DFT results

crystal & space group & theory & formation energy from the elements [eV per atom] \\
\hline
Cs3Rb2TlBr6 & C2/m & r²SCAN+rVV10 & -1.8 \\